Simulation summary

## Sc2MnSi (Amm2)
r2SCAN meta-GGA results
average Bader charge of Sc: 1.41 e
average Bader charge of Mn: -1.03 e
average Bader charge of Si: -1.80 e

## LiPdCl4 (P-1)
r2SCAN+rVV10 results
average Bader charge of Li: 0.91 e
average Bader charge of Pd: 0.95 e
average Bader charge of Cl: -0.46 e

## Mg3Ga4 (Immm)
r2SCAN meta-GGA results
average Bader charge of Mg: 1.52 e
average Bader charge of Ga: -1.14 e

## CuAl (Pmmn)
r2SCAN meta-GGA results
average Bader charge of Cu: -1.15 e
average Bader charge of Al: 1.15 e

## TiPd4Zn3 (I4/mmm)
r2SCAN meta-GGA results
average Bader charge of Ti: 1.53 e
average Bader charge of Pd: -0.65 e
average Bader charge of Zn: 0.35 e

## double perovskite LiSr2ReO6 (I4/m)
r2SCAN meta-GGA results
average Bader charge of Li: 0.91 e
average Bader charge of Sr: 1.65 e
average Bader charge of Re: 3.09 e
average Bader charge of O: -1.22 e

## Ba3ZrNb5O12 (P4/nmm)
r2SCAN meta-GGA results
average Bader charge of Ba: 1.59 e
average Bader charge of Zr: 2.57 e
average Bader charge of Nb: 1.76 e
average Bader charge of O: -1.34 e

## Ba2LaInO5 (Cmc21)
r2SCAN meta-GGA results
average Bader charge of Ba: 1.53 e
average Bader charge of La: 2.04 e
average Bader charge of In: 1.80 e
average Bader charge of O: -1.38 e

## La5Ag2Si2 (Cmce)
r2SCAN meta-GGA results
average Bader charge of La: 1.22 e
average Bader charge of Ag: -1.43 e
average Bader charge of Si: -1.63 e

## ScMn2B2 (I4/mmm)
r2SCAN meta-GGA results
average Bader charge of Sc: 1.63 e
average Bader charge of Mn: 0.29 e
average Bader charge of B: -1.10 e

## AuSnGeTe3 (P21/m)
r2SCAN+rVV10 results
average Bader charge of Au: -0.26 e
average Bader charge of Sn: 0.72 e
average Bader charge of Ge: 0.43 e
average Bader charge of Te: -0.29 e

## Y2Se3 (C2/m)
r2SCAN+rVV10 results
average Bader charge of Y: 1.96 e
average Bader charge of Se: -1.31 e

## CaZn6Si2 (P4/mmm)
r2SCAN meta-GGA results
average Bader charge of Ca: 1.37 e
average Bader charge of Zn: 0.02 e
average Bader charge of Si: -0.75 e

## Ti2Rh3Ir3 (Pmmm)
r2SCAN meta-GGA results
average Bader charge of Ti: 1.60 e
average Bader charge of Rh: -0.39 e
average Bader charge of Ir: -0.68 e

## Ni2GaSeS2 (P1)
r2SCAN meta-GGA results
average Bader charge of Ni: 0.64 e
average Bader charge of Ga: 1.16 e
average Bader charge of Se: -0.69 e
average Bader charge of S: -0.87 e

## CaCuSn (Imm2)
r2SCAN meta-GGA results
average Bader charge of Ca: 1.37 e
average Bader charge of Cu: -0.54 e
average Bader charge of Sn: -0.82 e

## CaYIr2Ge4 (Immm)
r2SCAN meta-GGA results
average Bader charge of Ca: 1.34 e
average Bader charge of Y: 1.81 e
average Bader charge of Ir: -1.36 e
average Bader charge of Ge: -0.11 e

## TlAgUSe4 (P-1)
r2SCAN+rVV10 results
average Bader charge of Tl: 0.59 e
average Bader charge of Ag: 0.25 e
average Bader charge of U: 1.96 e
average Bader charge of Se: -0.70 e

## BaLaAuSe3 (Cmcm)
r2SCAN+rVV10 results
average Bader charge of Ba: 1.46 e
average Bader charge of La: 1.83 e
average Bader charge of Au: -0.23 e
average Bader charge of Se: -1.02 e

## RbIBr (I4/mmm)
r2SCAN+rVV10 results
average Bader charge of Rb: 0.84 e
average Bader charge of I: -0.15 e
average Bader charge of Br: -0.70 e

## CsErSiS4 (P212121)
r2SCAN+rVV10 results
average Bader charge of Cs: 0.84 e
average Bader charge of Er: 2.00 e
average Bader charge of Si: 2.71 e
average Bader charge of S: -1.39 e

## BaNi4Au8 (I4/mmm)
r2SCAN meta-GGA results
average Bader charge of Ba: 1.34 e
average Bader charge of Ni: 0.28 e
average Bader charge of Au: -0.31 e

## Fr4TlBr5 (I4)
r2SCAN+rVV10 results
average Bader charge of Fr: 0.84 e
average Bader charge of Tl: 0.67 e
average Bader charge of Br: -0.81 e

## Y4Ga2C (I4/mmm)
r2SCAN meta-GGA results
average Bader charge of Y: 1.59 e
average Bader charge of Ga: -2.03 e
average Bader charge of C: -2.28 e